crystal  space group  case  theory  result
barium aluminum silicide BaAl4Si3  P4/mmm  -  PET-MAD-S 1.6 (machine-learned potential)  C44 19.86 GPa; ν_H 0.319; aggregate compressional wave velocity V_P 4.931 km/s; polycrystalline transverse sound velocity 2.542 km/s; Debye temperature from elastic wave velocities 305.2 K
Ag3Pt  Pm-3m  +1.5% biaxial strain in the (001) plane  r²SCAN  density 12.84 g/cm^3; average distance from each atom to its closest neighbor 2.856 Å; shortest Ag–neighbor distance in the first coordination shell 2.856 Å; longest Ag bond length in the first coordination shell 2.910 Å; out-of-plane strain normal to (001) -2.327 %
Ga2NCl  -  sheet  PW91  m_e* 0.27 m0
indium gallium aluminum oxide InGaAl2O6  R3  +2% biaxial strain in the (0001) plane, other dimensions held  SevenNet-l3i5+D3(BJ) (machine-learned potential)  strain energy 12.70 meV atom⁻¹; average in-plane normal stress (+ tensile, − compressive) 9.818 GPa
AgGaSeTe  I212121  -  PBEsol+D3  formation energy -0.26 eV per atom
zinc indium aluminum oxide Zn3InAlO6  R3m  +1% uniaxial strain along [0001]  PBEsol  calculated min. direct gap 1.275 eV
intermetallic ScHfFe4  F-43m  -  PET-OMat-S (machine-learned potential)  K_0 111 GPa
AsB3O6  C2  +3% uniaxial strain along [001]  r²SCAN  lattice constant a 6.947 Å; cell length b 5.091 Å; unit cell dimension c 6.468 Å; density 3.062 g/cm^3; average distance from each atom to its closest neighbor 1.410 Å; shortest As–neighbor distance in the first coordination shell 1.766 Å